Simulation summary

* a free-standing (010) film of 5 cation layers cut from non-polar orthorhombic (Pbcn) HfO2, indexed on a 4.9 × 5.7 × 5.2 Å cell, bare: r²SCAN+rVV10 (remark: not checked against measurements) surface stress along the 4.90 Å cell edge (tensile positive) 1.08 N/m, in-plane surface stress normal to the 4.90 Å lattice vector (positive = tensile) 3.41 N/m, surface shear stress magnitude along the 4.90 Å cell vector 0.03 N/m
* CF2 adsorbed on bare GaN(10-10), coverage 1.01 per nm², intact: rev-vdW-DF2//r²SCAN+rVV10 (remark: not checked against measurements; a bond of the surface opens) adsorption energy (negative if bound) -2.54 eV
* wurtzite aluminium nitride, Er-on-Al substitution (Er_Al), Δμ_Er = 0 eV, Δμ_Al = 0 eV, relative to the elemental phases: r²SCAN with HSE06 band edges (remark: not converged with the cell's size; the guest's 4f shell is frozen; not checked against measurements) defect formation energy of the 0 charge state for E_F at the valence band edge 1.30 eV, defect formation energy of the -1 charge state for E_F at the valence band edge 7.23 eV, formation energy for E_F in the middle of the band gap 1.30 eV
* gaseous V(NH2), name: amidovanadium: ωB97M-V//ωB97X-D3(BJ) V 4s character of the orbital vacated on vertical ionization 71 %, V 3d character of the orbital vacated on vertical ionization 25 %, RMS radius of the orbital vacated by vertical ionization 1.8 Å
* bare Ru(0001) versus methylated amorphous SiO2 (a model of SiOCH), with 2.8 Si-CH3 and 1.4 OH per nm², initial uptake of (2,4-dimethylpentadienyl)(ethylcyclopentadienyl)ruthenium with no inhibitor, precursor at 10 Pa: transition-state theory on rev-vdW-DF2//r²SCAN+rVV10 (no better than guessing on published processes) (remark: this method missed its lab check on sticking probabilities; first steps on ideal surfaces, not a film's selectivity; one patch of a glass that a learned potential made; the limits are for a further step that takes 1 s or no time; the slab may have a lower form; this approach missed its lab check on selectivity; uptake on Ru(0001) may be too high; uptake on SiOCH may be too low) log10 uptake-rate ratio, Ru(0001) over SiOCH, at 150 °C (lower bound) 11.8, log10(uptake rate on Ru(0001) / uptake rate on SiOCH) at 150 °C, upper limit 13.3
* vapor-phase elimination of atomic Cl from SCl2 to give SCl: B2GP-PLYP-D3(BJ)//ωB97X-D3(BJ) (remark: not checked against measurements) BDE at 0 K 2.47 eV
* Ni(CH3N(CH3)CH2C(CH3)O)(dmap) adsorbed on Ni-terminated δ-Ni2Si(100) (axes b < a < c), dmap: 1-dimethylamino-2-propoxide: r²SCAN+rVV10//rev-vdW-DF2 (remark: the same calculation in rev-vdW-DF2 missed its lab check) formation energy (reference states: Ni(s), CH4(g), H2O(g), NH3(g), H2(g)) 7.54 eV
* gas-phase reaction Ge(iBu)Cl3 → GeCl3 + iBu: PBE0-D3(BJ) bond dissociation enthalpy (BDE) at 298 K 310.1 kJ mol⁻¹, ΔS(298 K, 1 bar) for the reaction 194 J/(mol K)